Calculated properties

Q: What does r2SCAN give for intermetallic In8GaSn6 (#148)?
A: The D(EF) with spin-orbit interaction is 0.40 per eV per atom.

Task: estimate the r2SCAN+rVV10 result for AuAlSe2 (C2).
Answer: effective hole mass for density of states calculations 3.6 mₑ, effective density of states in the valence band at 300 K 1.7e+20 cm^-3 and energy separation between the two highest valence bands 0.40 eV